First-principles data

With r²SCAN+rVV10, we obtain for the reaction In(CH3)3(g) → In(CH3)2* + CH3* (dissociative adsorption; In(CH3)2 goes to the P atom and CH3 to the In atom) at two bonded surface atoms (bare In and bare P) on clean cation-polar (A) InP(111)-2×2 surface (1.80 nm² cell) (remark: this method missed its lab check on barriers; no saddle was found; the barrier from the intact adsorbed state is unknown) a forward barrier from the beginning of the reaction path of 0.00 eV.

With rev-vdW-DF2, we obtain for the Al(C2H5)2I* → Al(C2H5)2* + I* step on Al-terminated D0₂₃-ZrAl3(110) (remark: this method missed its lab check; no saddle, as the path falls straight to the products; a reactant or product has no intact minimum; further bonds break past the saddle) an Ea,app along the proposed path (gas-phase reactant as reference) of -1.75 eV.

With r²SCAN, we obtain for Va_{B}-mediated Sc_{B} diffusion in B1 N1 (F-43m, No. 216) (path: the lowest for long-range travel, charge -3) (remark: not checked against measurements) a migration barrier at a hydrostatic volumetric strain of -1.5% of 4.492 eV, a migration barrier at a hydrostatic volumetric strain of +1.5% of 4.467 eV, an Em at -2% biaxial (001) in-plane strain, most favourable orientation of 4.446 eV, an Em at +2% biaxial (001) in-plane strain, most favourable orientation of 4.334 eV, a migration energy at -1% strain under uniaxial stress along [110], most favorable orientation of 4.483 eV and a migration energy at +1% strain under uniaxial stress along [110], most favorable orientation of 4.342 eV.

Calculations on an O atom (bonded to O, and to 2 Hf of the surface) of intact adsorbed O3 on bare monoclinic HfO2(001) (coverage 0.95 per nm²) with r²SCAN ΔSCF on r²SCAN+rVV10 geometries (remark: not checked against measurements; the surface is metastable, as it has a lower form; at best metastable, as a reacted form is lower; a bond of the surface opens) yield an initial-state contribution to the O 1s core-level shift relative to O bonded to O in gas-phase O3 of -1.26 eV.

With r²SCAN, we obtain for an H atom (neighbours Zn at 1.71 Å (which has 3 O), In at 1.97 Å (5 O); nearest O at 2.79 and 2.79 Å) at an O vacancy holding one H (charge +1; as H on metal; the missing O was bonded to 2 In, 1 Ga and 1 Zn; nearest metals Zn at 2.0 Å, In at 2.2 Å, In at 2.3 Å, Ga at 2.5 Å and In at 3.3 Å) in amorphous In-Ga-Zn oxide (In:Ga:Zn = 1:2:1) (remark: such values missed their lab check, which had only other elements; a learned potential made the glass) a ²H quadrupolar coupling constant (C_Q) of 0.041 MHz and an electric-field-gradient (EFG) asymmetry η of 0.80.

With rev-vdW-DF2, we obtain for CF4* → CF3* + F* on Co(0001) (remark: this method missed its lab check) an activation energy from the adsorbed reactant of 1.52 eV and a transition-state energy referenced to the vapor-phase reactant of 1.37 eV.

With HSE06 ΔSCF on r²SCAN geometries, we obtain for the H–Zn complex (H_{i}–Zn_{Ga}) in CuAu-type InGaAs2 (In and Ga in alternate (001) planes (the real alloy is mostly random), charge 0, atom: As with 1 Zn at 2.39 Å, 1 Ga at 2.45 Å and 2 In at 2.61 Å, 2.4 Å from the defect) (remark: such values missed their lab check; one k-point can split like atoms by about 0.3 eV) an As 3d core-level binding energy shift from the defect-free crystal of -0.20 eV.

Calculations on diffusion of the Si self-interstitial along the (112)[1-10] symmetric tilt grain boundary in C11b WSi2 with r²SCAN (remark: not checked against measurements) yield a defect formation energy at the boundary minus that of the same defect in bulk WSi2 of -4.26 eV.

Calculations on an ordered alloy with C on 1 of 8 Al sites in AlN (P63mc) (wurtzite structure, neutral Al7CN8 cell of symmetry Cm, in shear on (10-10) along [-12-10], other stresses relaxed) with HSE06 on r²SCAN geometries (remark: not checked against measurements; the cell distorts with no load, and only one orientation of that was followed; earlier instabilities weren't tested) yield a τ_ideal (est. at r2SCAN γ_peak) of 13.7 GPa.

Calculations on the cleavage of the Si–N bond of the silicon nitride cluster model Si(NHSiH3)(OH)2-NHSiH3 by HF in aqueous solution (3 further explicit waters, etchant at 1 mol/L, an alternative to the lowest path found, associative path) with ωB97M-V/SMD//B3LYP-D4 (remark: this method missed its lab check; rough, as a constrained structure stands in for a saddle; ωB97M-V's Si-N barriers are far below those from measured etch rates) yield a Gibbs free energy of activation ΔG‡ at 25 °C for the greatest climb from the reactants or any previously reached minimum of 52.9 kJ mol⁻¹.

Calculations on randomly placed F atoms on Ni sites in NiAl (Pm-3m) (2.8 per 100 lattice sites, or 6% of the Ni sites) with LDA on PBEsol geometries (remark: many defects may have changed form on relaxing) yield a g(EF), electronic density of states per atom at the Fermi level of 0.38 states/(eV atom).

With HSE, we obtain for C on N's site next to P on Si's site in Si2N2O (Cmc21) (charge +1, spin 1/2, about C1 symmetry, nucleus: C with 1 P at 1.73 Å and 2 Si at 1.83 to 1.84 Å, part of the defect and with the most spin) an isotropic HFCC for ¹³C of 67.5 MHz, a b(¹³C) (where A∥ = a + 2b) of 68.2 MHz, a Voronoi spin population of the atom of 0.784 electrons, a PAW-sphere s spin population of the atom of 0.023 electrons and a PAW-sphere p spin population of the atom of 0.380 electrons.

Calculations on a Ga atom (neighbours O at 1.81, 1.95 and 1.96 Å; H at 1.51 Å; nearest metal Ga at 2.79 Å; 1.51 Å from the defect) at an O vacancy with one H 3.4 Å away (charge +1; as H on metal; the missing O was bonded to 1 In and 3 Ga; the metals nearest to the vacant site are Ga at 1.8 Å, Ga at 2.0 Å, Ga at 2.2 Å, In at 2.7 Å and Ga at 3.3 Å) in amorphous oxide of In and Ga in the atomic ratio 1:2 with r²SCAN (remark: not checked against measurements; a learned potential made the glass; without the cell's charged background, about 0.2 eV higher per unit of positive charge; with the core hole its sign may differ) yield an initial-state gallium 1s core-electron binding energy minus its mean value in the film without defects of -0.32 eV and an initial-state Ga 1s core-level shift (CLS) from the same atom's binding energy in the pristine structure of -0.52 eV.

With binary-encounter-Bethe (BEB) theory on Hartree-Fock orbitals with an ωB97M-V threshold, we obtain for gaseous InMe2(NEtMe) (name: (ethylmethylamido)dimethylindium) (remark: this method missed its lab check) a maximum of the total ionization cross section σ_ion(E) for electron collisions of 20.9 Å².

Calculations on CH3 adsorbed on Ru/Si-terminated CsCl-type RuSi(110) precovered with 2.1 tmm per nm² (0.97 nm² cell, tmm: trimethylenemethane) with rev-vdW-DF2 (remark: this method missed its lab check on clean surfaces) yield a binding energy to the surface (negative if bound) of -1.90 eV and an E_ads − E_ads(clean surface), positive if weaker of -0.06 eV.

Calculations on crystalline SiGe (F-43m) containing 6.25 Be_Si impurities per hundred Si sites (1.5×10²¹ cm⁻³) (ordered alloy, periodic array of neutral dopants, at the undoped r2SCAN lattice) with r²SCAN (remark: not checked against measurements) yield a change in the hole Fermi energy due to spin-orbit coupling (measured down from the valence band edge, rigid-band undoped host, same hole count) of 0.057 eV.

With r²SCAN, we obtain for an In atom (neighbours O at 2.14, 2.15, 2.18, 2.23, 2.23 and 2.37 Å; nearest metal Zn at 3.02 Å; 4.8 Å from the defect) at an O vacancy with one H 2.8 Å away (charge 0; as H on metal; the missing O was bonded to 2 In and 1 Ga; the metals nearest to the vacant site are Ga at 1.8 Å, Ga at 2.3 Å, In at 2.4 Å, Zn at 2.5 Å and In at 2.9 Å) in amorphous In-Ga-Zn oxide (In:Ga:Zn = 4:2:3) (remark: not checked against measurements; a learned potential made the glass; it may ionize in a larger cell; this method's Ga and In couplings were 30 to 70% too small in two measured radicals; the isotropic part lacks core polarization; this form is never the stable one in HSE06) an a_iso(¹¹⁵In) of 107 MHz, a smallest-magnitude principal value of the ¹¹⁵In hyperfine tensor of 105 MHz, a principal hyperfine parameter Aii of ¹¹⁵In (second largest in magnitude) of 105 MHz and a largest-magnitude principal value of the ¹¹⁵In hyperfine tensor of 112 MHz.

With DD-r²SCAN, we obtain for the vacancy–Cl complex (Va_{O}–Cl_{O}) in rutile GeO2 (in the lowest form on its migration path) (remark: not checked against measurements) a lowest principal value of the elastic dipole tensor for q = +1, EF = E_VBM (positive = expansive) of -2.5 eV, an intermediate principal double-force moment of the defect (elastic dipole, positive = expansive), charge +1, Fermi level at the top of the valence band of 13.7 eV and a maximum principal elastic dipole, charge +1, EF − E_VBM = 0 (positive for expansion) of 21.7 eV.

Calculations on the reaction CuH* → Cu* + H* on Al/Cu-terminated θ-CuAl2(101) with rev-vdW-DF2 (remark: this method missed its lab check) yield an activation energy from the adsorbed reactant of 0.11 eV.

With ωB97M-V//ωB97X-D3(BJ), we obtain for the gas-phase oxidative addition Ru(Me-amd)2(CO) + CH4 → RuH(Me-amd)2(CH3)(CO) (Me-amd: N,N'-dimethylacetamidinate) (remark: this method missed its lab check on activation energies; one step's saddle wasn't found in DFT) an enthalpy of the singlet transition state for step 2 of 2 relative to the separated reactants at 298 K of 117.9 kJ mol⁻¹.

Calculations on an O atom (of a hydroxyl; neighbours Ga at 1.96 Å (which has 4 O), Ga at 2.04 Å (5 O); H at 0.966 Å; 0.97 Å from the defect) at interstitial H (charge -1; as a hydroxyl; nearest metals Ga at 2.5 Å, Zn at 2.5 Å, Ga at 2.6 Å, Ga at 2.7 Å and Ga at 2.9 Å) in amorphous Ga-Zn oxide (Ga:Zn = 5:1) with r²SCAN (remark: not checked against measurements; a learned potential made the glass; metals trap two of the electrons; without the cell's charged background, about 0.2 eV higher per unit of positive charge; with the core hole its sign may differ) yield an initial-state oxygen 1s core-electron binding energy minus its mean value in the film without defects of -0.46 eV and an initial-state O 1s core-level shift (CLS) from the same atom's binding energy in the pristine structure of 0.52 eV.

With r²SCAN ΔSCF on r²SCAN+rVV10 geometries, we obtain for a Fe atom (in CHFeO2; bonded to 2 O, and to 2 O of the surface) of the adsorbed product of the step O-Fe(C5H5)* + HCOOH → O-Fe(O2CH)* + CpH (earlier: FeCp2 binds at O-H and loses Cp as CpH) on silanol-terminated SiO2 (α-cristobalite, (101) face) with 4.9 single ≡Si–OH sites per nm² (coverage 0.61 per nm²) (remark: its lab check passed, but had no case like this; its calibration, in a metal, may not carry over; the product may have lower forms; less sure, as electrons probably drifted into a level that the hole pulls down; about the mean of a spin-split line; functionals disagree widely; less sure for a transition metal in a compound) a binding energy Eb of the iron 2p3/2 level with respect to the vacuum level of the surface without adsorbates (calibrated to one measured line) of 715.91 eV.

Calculations on the ligand transfer F* + GaCl3 → Cl* + GaFCl2, which hands Cl to a top Al atom (originally bonded to 3 O and 3 F) on fluorinated α-Al2O3 (0001) surface with an F coverage of 15.3 nm⁻² (1.37 nm² cell) with transition-state theory on rev-vdW-DF2//r²SCAN+rVV10 (remark: r2SCAN+rVV10 missed its lab check on barriers; a surface atom is also pulled from its site; the products lie above the transition state) yield a log10 of the rate per empty site in s⁻¹ for gas-phase reactant at 1 Torr crossing the barrier at 150 °C of -19.4, a log10 of the rate per empty site in s⁻¹ for gas-phase reactant at 1 Torr crossing the barrier at 250 °C of -15.3, a log10 of the rate per empty site in s⁻¹ for gas-phase reactant at 1 Torr crossing the barrier at 350 °C of -12.6, a log10 of the first-order rate constant in s⁻¹ for reaction of the adsorbed reactant at 150 °C of -11.3, a log10 of the first-order rate constant in s⁻¹ for reaction of the adsorbed reactant at 250 °C of -6.7 and a log10 of the first-order rate constant in s⁻¹ for reaction of the adsorbed reactant at 350 °C of -3.6.

Calculations on HfSSe on ZrS2 with the S plane at the interface (S-Hf-Se upward), AbC CbA stacking (sites lettered from the bottom, anions in capitals, strained to a common lattice) with HSE06-D3(BJ) on r²SCAN+rVV10 geometries (remark: not checked against measurements; sensitive to the layer spacing, which this method didn't relax) yield a total energy relative to the AbC AcB stacking of 100.02 meV per unit cell.

Calculations on the band of the antisymmetric C-H stretch of CH3 bonded to N (2 modes per cell) at the reacting site before the step NMe2* → MeN=CH2* + H* (earlier: NMe2 is adsorbed alone) on adsorbate-free Ru(0001) (1.0 nm² cell) with rev-vdW-DF2 (remark: not checked against measurements) yield an out-of-plane IR intensity per cell of 0.0 km/mol.

With r²SCAN, we obtain for an O atom (bonded to 3 Ga; 2.31 Å from the defect) at an O vacancy (charge 0; the missing O was bonded to 2 Ga and 1 Zn; nearest metals Zn at 1.5 Å, Ga at 1.9 Å, Ga at 2.4 Å, Ga at 2.9 Å and Zn at 3.2 Å) in amorphous oxide of Ga and Zn in the atomic ratio 1:2 (remark: not checked against measurements; a learned potential made the glass; includes a lasting rearrangement of the glass; with the core hole its sign may differ) an initial-state oxygen 1s core-electron binding energy minus its mean value in the film without defects of 0.78 eV and an initial-state O 1s core-level shift (CLS) from the same atom's binding energy in the pristine structure of 0.69 eV.

Calculations on the Si-O pair (Si on Ir's site and O off-centre on a vacant Ir site) in Ir (Fm-3m) (108-site supercell) with PBEsol on rescaled r²SCAN geometries (remark: the same calculation in r2SCAN missed its lab check on indium's pairs in Cu and Ag; may include binding to the vacancy beside O; the interaction reaches far, so further shells and periodic images may matter) yield a binding energy Eb in the most energetically favorable arrangement identified (positive values indicate attraction) of 1.234 eV.

With harmonic transition-state theory on optB88-vdW//rev-vdW-DF2, we obtain for the reaction SiCl4* → SiCl3* + Cl* on Si-terminated C54-TiSi2(111) precovered with 1.7 C6H6 per nm² (1.82 nm² cell) (remark: the same calculation in rev-vdW-DF2 missed its lab check on clean surfaces' barriers; may be too fast, as any rise to the separated fragments isn't counted) a log10(kf/s⁻¹) at 200 °C of 6.5, a log10(kf/s⁻¹) at 300 °C of 7.5, a log10(kf/s⁻¹) at 400 °C of 8.3 and a log10(sr) at 300 °C, with sr the reactive sticking coefficient without blocking by the layer of -2.5.

With r²SCAN on HSE06 geometries, we obtain for Pd incorporated on the Ga sublattice (Pd_{Ga}) in monoclinic Ga2O3 (charge -1, spin 1, on the Ga site with 6 O at a mean 2.00 Å, about Cs symmetry) a total spin-up minus spin-down population of the Ga atoms of 0.02 electrons, a total spin-up minus spin-down population of the O atoms of 0.60 electrons and a total spin-up minus spin-down population of the Pd atoms of 1.38 electrons.

Calculations on a single Zn adatom on diamond(111), with one H on each top C atom with r²SCAN+rVV10 yield a closest H separation at the energetically most favourable adsorption site of 2.97 Å, a zad − z_top(clean) at the lowest-energy site of 2.60 Å, a q_Bader at the most stable adsorption site of 0.01 e and an absolute value of the Hirshfeld-projected spin moment on the adatom, most stable site of 0.00 μB.

With DD-r²SCAN, we obtain for Fe incorporated on the Zr sublattice (Fe_{Zr}) in baddeleyite (ZrO2) (net spin 6 μB at charge +2 and 5 μB at charge +1) (remark: the host itself traps this carrier about as well) an ε(+2/+1) − Ev of 0.81 eV and an Ec − ε(+2/+1) of 5.20 eV.

Calculations on the F–Mg complex (F_{i}–Mg_{Si}) in 4H-SiC (P6_3mc, No. 186) (4H polytype, charge +1, C1 but nearly Cs symmetry, local vibrational mode: the 4th highest of 5, in a phonon gap) with r²SCAN (remark: its lab check passed, but had no case like this; the ground state's spin is unsure) yield a harmonic vibrational wavenumber of 668 cm⁻¹, a harmonic mode frequency ω (defect Mg as ²⁶Mg instead of ²⁴Mg) of 662 cm⁻¹ and a harmonic frequency with ¹³C replacing one ¹²C atom 1.46 Å from the defect's F of 660 cm⁻¹.